* ScCr2AlO6 (R3): MACE-MPA-0+D3(BJ) (machine-learned potential) c44 106.2 GPa, ν_VRH 0.305, aggregate compressional wave velocity V_P 8.766 km/s, polycrystalline shear wave velocity 4.638 km/s, θ_D from elastic constants 713.6 K
* Y3Ru2Sn (P4/mmm): PET-OMat-S (machine-learned potential) c44 37.69 GPa, ν_VRH 0.308, aggregate compressional wave velocity V_P 4.300 km/s, polycrystalline shear wave velocity 2.264 km/s, θ_D from elastic constants 268.4 K
* Sc5AuAg4 (P4/mmm): PET-OMat-S (machine-learned potential) c44 41.80 GPa, ν_VRH 0.368, aggregate compressional wave velocity V_P 3.993 km/s, polycrystalline shear wave velocity 1.826 km/s, θ_D from elastic constants 225.1 K
* SrMg2Sb2O8 (R-3): MACE-MPA-0 (machine-learned potential) c44 19.19 GPa, ν_VRH 0.253, aggregate compressional wave velocity V_P 3.954 km/s, polycrystalline shear wave velocity 2.274 km/s, θ_D from elastic constants 311.8 K
* Zr4SnC2Sb (P-6m2): PET-OMat-S (machine-learned potential) c44 83.92 GPa, ν_VRH 0.269, aggregate compressional wave velocity V_P 5.525 km/s, polycrystalline shear wave velocity 3.105 km/s, θ_D from elastic constants 391.5 K
* WTa5Ag2 (P-4m2): MACE-MPA-0 (machine-learned potential) c44 48.09 GPa, ν_VRH 0.336, aggregate compressional wave velocity V_P 3.965 km/s, polycrystalline shear wave velocity 1.970 km/s, θ_D from elastic constants 253.4 K
* Pt2NiAl3 (R3m): PET-OMat-S (machine-learned potential) c44 26.25 GPa, ν_VRH 0.425, aggregate compressional wave velocity V_P 4.281 km/s, polycrystalline shear wave velocity 1.544 km/s, θ_D from elastic constants 203.8 K
* ZnSc2GeO6 (P-3m1): rev-vdW-DF2 c44 25.70 GPa, ν_VRH 0.393
* KYO2 (P63/mmc), 10 GPa: PET-MAD-S 1.6 (machine-learned potential) c44 50.85 GPa, ν_VRH 0.271, aggregate compressional wave velocity V_P 6.712 km/s, polycrystalline shear wave velocity 3.759 km/s, θ_D from elastic constants 510.2 K
* La2DyAg (I4/mmm): PET-OMat-S (machine-learned potential) c44 27.85 GPa, ν_VRH 0.256, aggregate compressional wave velocity V_P 2.887 km/s, polycrystalline shear wave velocity 1.654 km/s, θ_D from elastic constants 174.6 K
* Mg2Cu2PAs (P-6m2): PET-MAD-S 1.6 (machine-learned potential) c44 5.78 GPa, ν_VRH 0.398
* PuGe3 (Pm-3m): DFT (PBEsol) (remark: not the ground state) c44 64.24 GPa, max. atomic spin moment m_s 4.568 μB, ν_VRH 0.242, aggregate compressional wave velocity V_P 4.035 km/s, polycrystalline shear wave velocity 2.355 km/s, θ_D from elastic constants 295.2 K
* TiCr2RuC2 (P63/mmc): PET-OMat-S (machine-learned potential) c44 75.63 GPa, ν_VRH 0.311, aggregate compressional wave velocity V_P 7.527 km/s, polycrystalline shear wave velocity 3.939 km/s, θ_D from elastic constants 597.6 K
* CaIrGa6 (P4/mmm): MACE-MPA-0 (machine-learned potential) c44 31.64 GPa, ν_VRH 0.319, aggregate compressional wave velocity V_P 3.870 km/s, polycrystalline shear wave velocity 1.995 km/s, θ_D from elastic constants 247.1 K
* In4AlNSb4 (R3m): PET-OMAD-S (machine-learned potential) c44 17.05 GPa, ν_VRH 0.387, aggregate compressional wave velocity V_P 3.345 km/s, polycrystalline shear wave velocity 1.434 km/s, θ_D from elastic constants 156.8 K
* In2Al6As7Bi (P3m1): PET-OMat-S (machine-learned potential) c44 24.35 GPa, ν_VRH 0.287, aggregate compressional wave velocity V_P 4.591 km/s, polycrystalline shear wave velocity 2.510 km/s, θ_D from elastic constants 281.6 K
* LaNiGe (P63/mmc): MACE-MPA-0 (machine-learned potential) c44 24.43 GPa, ν_VRH 0.367, aggregate compressional wave velocity V_P 3.842 km/s, polycrystalline shear wave velocity 1.760 km/s, θ_D from elastic constants 212.2 K
* TiPt2Al (P4/mmm): HSE12 (remark: doubtful: differences from other cells or methods may come from unequal k-meshes, smearings or other settings) c44 116.5 GPa
* Ti2NiAl3 (R-3m), on the lattice of Hf2NiAl3: MACE-MPA-0 (machine-learned potential) c44 58.28 GPa, ν_VRH 0.171, aggregate compressional wave velocity V_P 6.139 km/s, polycrystalline shear wave velocity 3.869 km/s, θ_D from elastic constants 499.1 K
* ErZrBi (P4/nmm): PET-OMat-S (machine-learned potential) c44 22.43 GPa, ν_VRH 0.360
* ordered Sr2.5Ca0.5Mg2 (P4/mmm): PET-OMat-S (machine-learned potential) c44 15.83 GPa, ν_VRH 0.242, aggregate compressional wave velocity V_P 3.471 km/s, polycrystalline shear wave velocity 2.024 km/s, θ_D from elastic constants 197.2 K
* Ni3Co4Ga (P4/mmm): PET-OMat-S (machine-learned potential) c44 109.3 GPa, ν_VRH 0.323, aggregate compressional wave velocity V_P 5.513 km/s, polycrystalline shear wave velocity 2.817 km/s, θ_D from elastic constants 419.8 K
* V7Ir (I4/mmm): MACE-MPA-0 (machine-learned potential) c44 57.89 GPa, ν_VRH 0.355, aggregate compressional wave velocity V_P 5.969 km/s, polycrystalline shear wave velocity 2.829 km/s, θ_D from elastic constants 398.1 K
* Co5Pd3 (R3m): EAM (force field) c44 55.56 GPa, ν_VRH 0.350, aggregate compressional wave velocity V_P 5.136 km/s, polycrystalline shear wave velocity 2.469 km/s, θ_D from elastic constants 353.8 K
* ZnAl2Te4 (P-42m): PET-OMAD-S (machine-learned potential) c44 26.53 GPa, ν_VRH 0.260, aggregate compressional wave velocity V_P 3.550 km/s, polycrystalline shear wave velocity 2.021 km/s, θ_D from elastic constants 215.8 K
* PtPd2Ga (P4/mmm): PET-OMat-S (machine-learned potential) c44 70.49 GPa, ν_VRH 0.379, aggregate compressional wave velocity V_P 4.245 km/s, polycrystalline shear wave velocity 1.875 km/s, θ_D from elastic constants 254.7 K
* MgCu2I4 (I-42m): MACE-MPA-0+D3(BJ) (machine-learned potential) c44 11.94 GPa, ν_VRH 0.329, aggregate compressional wave velocity V_P 2.579 km/s, polycrystalline shear wave velocity 1.301 km/s, θ_D from elastic constants 138.0 K
* BiOF (R-3m), on the lattice of HoOF: SevenNet-0 (machine-learned potential) c44 37.04 GPa, ν_VRH 0.432, aggregate compressional wave velocity V_P 5.332 km/s, polycrystalline shear wave velocity 1.840 km/s, θ_D from elastic constants 263.5 K
* GeGaSbSe (P3m1): rev-vdW-DF2 c44 16.71 GPa, ν_VRH 0.242
* MoNi2Ga (P4/mmm): MACE-MPA-0 (machine-learned potential) c44 119.8 GPa, ν_VRH 0.345, aggregate compressional wave velocity V_P 5.765 km/s, polycrystalline shear wave velocity 2.806 km/s, θ_D from elastic constants 402.0 K
* HgCdSTe (R3m): DFT (r2SCAN) c44 11.38 GPa, ν_VRH 0.367, aggregate compressional wave velocity V_P 3.189 km/s, polycrystalline shear wave velocity 1.462 km/s, θ_D from elastic constants 157.1 K
* HfFeAs (P-62m): DFT (r2SCAN) (remark: not the ground state; doubtful) c44 120.1 GPa, ν_VRH 0.275, aggregate compressional wave velocity V_P 5.031 km/s, polycrystalline shear wave velocity 2.802 km/s, θ_D from elastic constants 374.8 K